Simulation summary

gas-phase reaction W(vtms)(CO)5 → W(vtms)(CO)4 + CO, vtms: vinyltrimethylsilane
functional: ωB97M(2)//PBE0-D3(BJ)
remark: this method missed its lab check
bond dissociation enthalpy at 298 K: 130.5 kJ/mol

gas-phase reaction Se(iPr)2 → Se(iPr) + iPr
functional: ωB97M-V//PBE0-D3(BJ)
bond dissociation enthalpy at 298 K: 258.9 kJ/mol
Gibbs energy of reaction at 298 K and 1 bar: 198 kJ/mol
Gibbs energy of reaction at 500 K and 1 bar: 156 kJ/mol
Gibbs energy of reaction at 700 K and 1 bar: 114 kJ/mol